Si(100)-(2×1), with one OH and one H on each dimer, and every OH on the same side of the row, band of the antisymmetric Mo-O stretch of O bonded to Mo and Si (mixed with the Si-O stretch of O bonded to Mo and Si; one mode per cell) at the reacting site after the step O-H* + O-MoO2Cl* → (O)2MoO2* + HCl (earlier: MoO2Cl2 binds at O-H and loses Cl as HCl), 1.2 nm² cell | rev-vdW-DF2 (remark: the product may have lower forms) | harmonic wavenumber: 607 cm-1
4H-SiC [P63mc], F on C's site next to a vacancy of C, on the quasi-cubic site of C and the quasi-cubic site of C, net spin 0 μB at charge +3 and 1 μB at charge +2, in a metastable form at charge +3 | HSE06 (remark: such values missed their lab check) | emission width at 0 K (electron capture at charge +3): 0.41 eV
pair of neighbouring O_Te substitutional defects in the same plane of a free-standing 2H-MoTe2 monolayer | HSE06 (remark: not checked against measurements) | formation energy when neutral (from O2 gas and solid Te): -2.65 eV
bare m-ZrO2(-111) surface, ordered monolayer of the alcohol C10H5F17O (R-OH → RO* + H*, R = 1H,1H,2H,2H-perfluorodecyl, H* on a surface anion), 3.38 molecules/nm², 3 per cell | BEEF-vdW on rev-vdW-DF2 geometries (remark: this kind of calculation missed its lab check; such changes were mostly too negative; protons moved, so the layer isn't quite the equation's product) | change in work function on coating (the step in the vacuum level, with no band bending): 0.10 eV
(Be, Hf)-codoped GaN in the rocksalt structure (4.17% and 4.17% of cation sites, respectively), cell and ions relaxed to zero stress, single Ga44Be2Hf2N48 SQS cell | r2SCAN+rVV10 | effective coordination number of Ga: 5.9 | mean bond length of Ga: 2.104 Å | effective coordination number of Hf: 5.9 | mean bond length of Hf: 2.167 Å | effective coordination number of Be: 3.0 | mean bond length of Be: 1.714 Å
zinc-blende InP [F-43m], C on In's site, charge -1, C relaxed off the site, no free-carrier scattering, 1e20 defects/cm³ | PBEsol (partly with r2SCAN force constants) + T-matrix and Boltzmann transport (remark: the same calculation in r2SCAN missed its lab check on dopants that give free carriers; the defect's scattering is probably a little low; rough, as its electronic state depends on the k-points; the force constants are rough) | lattice thermal conductivity at 300 K (with only the defect's force-constant change): 16.2 W/(m K)
amorphous In-Zn oxide (In:Zn = 1:2), O atom (bonded to 2 In and 2 Zn; 2.85 Å from the defect) at an O vacancy (charge 0; the missing O was bonded to 3 In and 2 Zn; nearest metals Zn at 1.6 Å, In at 1.9 Å, In at 2.4 Å, Zn at 2.4 Å and In at 2.7 Å) | HSE06 on r2SCAN geometries (remark: such values missed their lab check; a learned potential made the glass; includes a lasting rearrangement of the glass) | quadrupole coupling C_Q of ¹⁷O: 3.99 MHz
amorphous Al2O3 on amorphous SiO2, Al atom (bonded to 4 O at 1.71 to 1.83 Å; 3.0 Å from the defect's centre; 5.4 Å into the amorphous Al2O3 from the interface) at an O vacancy (charge 0; 5.2 Å into the amorphous Al2O3 from the interface) in a stack | HSE06 (remark: one small model of the interface) | intrinsic-atomic-orbital (IAO) charge of Al (ground state): 1.34 e
a-Ga2O3, O atom (bonded to 3 Ga; 2.81 Å from the defect) at an O vacancy holding one H (charge +1; as H on metal; the missing O was bonded to 3 Ga; nearest metals Ga at 1.9 Å, Ga at 2.2 Å, Ga at 2.6 Å, Ga at 2.7 Å and Ga at 2.9 Å) | r2SCAN (remark: not checked against measurements; a learned potential made the glass; without the cell's charged background, about 0.2 eV higher per unit of positive charge; with the core hole its sign may differ) | initial-state O 1s binding-energy shift (relative to its element's mean in the defect-free film): -0.49 eV | initial-state O 1s binding-energy shift (relative to the same atom without the defect): -0.07 eV
amorphous Si3N4 functionalized with NH2 (4.3/nm²) and NH (4.3/nm²), etch step (*N)3Si(OH) + H2O(g) + H2O(g) → (*N)2Si(OH)2 + *NH + H2O(g) (H2O breaking the Si-N back bond, with a second H2O as the proton's relay), site: Si, initial bonds: O 1.65 Å, N 1.74 Å, N 1.75 Å, N 1.77 Å, bond broken: 1.75 Å, cell area: 1.16 nm² | r2SCAN+rVV10 (remark: not checked against measurements; one patch of a glass that a learned potential made; one site of one small amorphous model; the surface is metastable, as it has a lower form) | co-adsorption energy of both molecules before reaction (negative if bound): -1.30 eV | reaction energy (from the separated reactants to the separated products, at the best site found): -0.81 eV
niobium boride NbB2 [#191], Ir interstitial | PBEsol on r2SCAN geometries (remark: not checked against measurements; it pushes an atom of B off its site) | solution energy (against bulk Ir): 6.69 eV
MgO(111) hydroxylated to 13.1 bridging OH per nm², band of the antisymmetric N-C stretch of CH3 bonded to N (3 modes per cell) at the reacting site after the step O-H* + Hf(NMe2)4 → O-Hf(NMe2)3* + HNMe2, 0.9 nm² supercell | r2SCAN+rVV10 (remark: not checked against measurements; the product may have lower forms) | infrared intensity (per cell, field normal to the surface): 7.2 km/mol
pristine GaAs(110), N atom (in C6H14N; bonded to 2 C, and to Ga of the surface) of the adsorbed product of the step SiH3(NiPr2) → SiH3* + NiPr2*, coverage = 0.74/nm2 | r2SCAN ΔSCF on r2SCAN+rVV10 geometries (remark: not checked against measurements; the product may have lower forms) | core-level N 1s binding-energy shift (relative to N bonded to 2 C and Si in gaseous SiH3(NiPr2)): -1.87 eV | initial-state part of the N 1s shift (relative to N bonded to 2 C and Si in gaseous SiH3(NiPr2)): 0.27 eV | final-state (screening) part of the N 1s shift (relative to N bonded to 2 C and Si in gaseous SiH3(NiPr2)): -2.14 eV
the reaction Ru(C6H6)(tmm)* → Ru(C6H6)* + tmm* on Ru(0001) precovered with 10.1 O per nm², 1.59 nm² cell, tmm: trimethylenemethane | harmonic transition-state theory on rev-vdW-DF2 (remark: this method missed its lab check on clean surfaces' barriers; the path may rise further; only an estimate, as no saddle converged; may be too fast, as any rise to the separated fragments isn't counted) | log10 of the forward rate constant in s⁻¹ (200 °C): 5.5 | log10 of the forward rate constant in s⁻¹ (300 °C): 6.7 | log10 of the forward rate constant in s⁻¹ (400 °C): 7.5 | log10 of the reaction probability per collision from the gas (300 °C, if the layer doesn't block it): -2.1
a single Pt adatom at an A step (with a square microfacet) of Zn(0001) | transition-state theory on r2SCAN+rVV10 (remark: this method missed its lab check on barriers; the adatom is metastable, as it's lower once it enters or rearranges the surface; probably depends on the cell's size; the prefactor is assumed, and may be tenfold off) | rate per path of hopping along the step's foot (25 °C): 2.7e+10 s⁻¹ | rate per path of hopping along the step's foot (100 °C): 1e+11 s⁻¹ | rate per path of hopping along the step's foot (250 °C): 4.9e+11 s⁻¹
sphalerite (ZnS), La interstitial, in the lowest-energy configuration along its migration path | r2SCAN (remark: not checked against measurements) | relaxation volume (charge +3, Fermi level at the valence band top): 46.8 Å³ | relaxation volume (charge +3, Fermi level at the conduction band bottom): 74.9 Å³
Au [#225], lithium impurity atoms dissolved | optB86b-vdW on r2SCAN geometries (remark: the same calculation in r2SCAN missed its lab check on differences between solutes) | equilibrium activation energy of diffusion by vacancies, from its most stable site: 1.23 eV
ZrSiO4 [I41/amd], N on O's site next to N on O's site, charge -1, spin 1/2, about C1 symmetry, nucleus: Si with 3 O at 1.62 to 1.63 Å and 1 N at 1.71 Å, 1.71 Å from the atom with the most spin | r2SCAN on HSE06 geometries (remark: this charge is never the stable one; the isotropic part lacks core polarization) | isotropic ²⁹Si hyperfine coupling a: 31.4 MHz | axial ²⁹Si hyperfine coupling b (A∥ = a + 2b): 0.94 MHz
model 3 of the (Si2O)≡Si• dangling bond near the Si(001)/SiO2 interface, 0.7 Å into the Si from interface 2, total charge -1, reaction: Si-H + H in a bond of the channel → bare Si + H2 | HSE06 (remark: one path at one site in one model; the bonds that change differ from those named; more than one step, with one saddle converged; this method missed its lab check) | energy of the transition state relative to the neutral dangling bond alone, H2 in the gas and an electron at the conduction edge of Si: 1.05 eV
amorphous In-Ga-Zn oxide (In:Ga:Zn = 1:3:6), Zn atom (bonded to 4 O; 2.69 Å from the defect) at interstitial H (charge -1; as a hydroxyl; nearest metals Zn at 2.4 Å, In at 2.6 Å, Ga at 2.6 Å, Ga at 2.6 Å and Zn at 2.7 Å) | LAK on r2SCAN geometries (remark: such values missed their lab check; a learned potential made the glass; metals trap two of the electrons, and in HSE06 such forms are almost never as stable as charge +1; the sign means little, as η is near 1) | quadrupole coupling C_Q of ⁶⁷Zn: 14.3 MHz
amorphous 5:1:3 indium-gallium-zinc oxide, O atom (of a hydroxyl; neighbours In at 2.21 Å (which has 6 O), In at 2.24 Å (5 O), In at 2.37 Å (6 O); H at 0.992 Å; 0.99 Å from the defect) at interstitial H (charge +1; as a hydroxyl; nearest metals Ga at 2.5 Å, In at 2.6 Å, In at 2.6 Å, In at 2.9 Å and In at 3.1 Å) | HSE06 on r2SCAN geometries (remark: such values missed their lab check; a learned potential made the glass) | quadrupole coupling C_Q of ¹⁷O: -4.89 MHz | field-gradient asymmetry η: 0.51
intermetallic NiAl [#221], uniaxial tension along [100] superimposed on a constant hydrostatic pressure of 8 GPa, other stress components relaxed, stress and strain relative to the hydrostatic state | r2SCAN (remark: past the first instability in r2SCAN) | stiffness of the softest long-wavelength acoustic wave (at 37.5% tensile strain): -1.3 GPa
the reaction Ru(Cp)* → Ru(cyclo[CCHCHCHCH])* + H* on Al/Ru-terminated RuAl(110) | rev-vdW-DF2 (remark: this method missed its lab check) | activation barrier from the adsorbed reactant: 1.02 eV
amorphous 2:3:1 indium-gallium-zinc oxide, O atom (bonded to 2 In and 2 Ga; 2.63 Å from the defect) at an O vacancy with one H 2.1 Å away (charge -1; as H on metal; the missing O was bonded to 1 In and 2 Ga; the metals nearest to the vacant site are Ga at 1.6 Å, Ga at 1.6 Å, In at 2.3 Å, Ga at 3.5 Å and Ga at 3.8 Å) | r2SCAN (remark: such values missed their lab check; a learned potential made the glass; metals trap two of the electrons, and in HSE06 such forms are almost never as stable as charge +1; the sign means little, as η is near 1) | quadrupole coupling C_Q of ¹⁷O: 2.13 MHz | field-gradient asymmetry η: 0.95
O interstitial near the interface of SiO2 on the (0001) and (000-1) faces of 4H-SiC, model 3, 2.8 Å from interface 1 on the amorphous SiO2 side, Si face (0001) of 4H-SiC, q = 0: 2 Si bonds, q = -2: 2 Si bonds | HSE06 (remark: one site in one model; the defect moves or rebonds away from this site; this method missed its lab check; includes rebonding) | mass-weighted displacement ΔQ between the charge states (0/-1): 7.3 amu^½ Å
amorphous Ga-Zn mixed oxide with a molar Ga-to-Zn ratio of 1:1, O atom (neighbours Ga at 1.84 Å (which has 3 O), Ga at 1.87 Å (4 O), Zn at 2.09 Å (4 O); 2.07 Å from the defect) at an O vacancy holding one H (charge +1; as H on metal; the missing O was bonded to 2 Ga and 1 Zn; nearest metals Ga at 1.5 Å, Ga at 2.1 Å, Zn at 2.3 Å, Ga at 3.3 Å and Ga at 3.4 Å) | LAK on r2SCAN geometries (remark: such values missed their lab check; a learned potential made the glass) | quadrupole coupling C_Q of ¹⁷O: 5.85 MHz | field-gradient asymmetry η: 0.16
amorphous Ga-Zn mixed oxide with a molar Ga-to-Zn ratio of 5:1, O atom (bonded to 2 Ga and 2 Zn; 3.34 Å from the defect) at an O vacancy (charge 0; the missing O was bonded to 3 Ga; nearest metals Ga at 1.6 Å, Ga at 1.7 Å, Ga at 2.3 Å, Ga at 3.2 Å and Ga at 3.3 Å) | r2SCAN (remark: not checked against measurements; a learned potential made the glass; includes a lasting rearrangement of the glass; with the core hole its sign may differ) | initial-state O 1s binding-energy shift (relative to its element's mean in the defect-free film): 0.20 eV | initial-state O 1s binding-energy shift (relative to the same atom without the defect): -0.20 eV
the product complex of the gas-phase ligand exchange SiH2I2 + In(CH3)3 → SiHI2CH3 + InH(CH3)2, singlet | r2SCAN-D4//ωB97X-D3(BJ) (remark: not checked against measurements) | enthalpy at 298 K relative to the separated reactants: -63.2 kJ/mol
aqueous-phase deprotonation reaction [Co(C2H3O2)(H2O)5]²⁺ → [Co(C2H3O2)(OH)(H2O)4]⁺ + H⁺, ligand, in any protonation state: acetate | ωB97M-V/SMD//B3LYP-D4 with no outer waters and a literature proton hydration energy (remark: this method missed its lab check; the method's mean absolute error on like measurements is 4.1 log units) | pKa at 25 °C: -2.9 | standard Gibbs energy of reaction at 25 °C: -16.5 kJ/mol
tetragonal GeO2, Mn incorporated on the Ge sublattice, charge 0, spin 3/2, about D2h symmetry | DD-PBE0 on HSE06 geometries | net spin on all the Ge atoms: 0.03 electrons | net spin on all the Mn atoms: 2.92 electrons | net spin on all the O atoms: 0.05 electrons
amorphous Ga-Zn mixed oxide with a molar Ga-to-Zn ratio of 2:1, O atom (bonded to 2 Ga and 1 Zn; 3.45 Å from the defect) at an O vacancy with one H 3.4 Å away (charge +1; as H on metal; the missing O was bonded to 2 Ga and 1 Zn; the metals nearest to the vacant site are Ga at 1.7 Å, Ga at 2.0 Å, Zn at 2.1 Å, Ga at 3.3 Å and Zn at 3.4 Å) | r2SCAN (remark: not checked against measurements; a learned potential made the glass; without the cell's charged background, about 0.2 eV higher per unit of positive charge; with the core hole its sign may differ) | initial-state O 1s binding-energy shift (relative to its element's mean in the defect-free film): -0.14 eV | initial-state O 1s binding-energy shift (relative to the same atom without the defect): -0.25 eV
[Ce(C3H6NO3)(H2O)6]²⁺ in aqueous solution, capped square antiprismatic, doublet, ligand bound by 1 alcohol OH, 1 amine N and 1 carboxyl O, protonated at coordinated alcohol O; ligand, in any protonation state: L-serinate | ωB97M-V/SMD//B3LYP-D4 with 12 explicit outer waters | total intrinsic atomic orbital charge on the outer waters: 0.43 e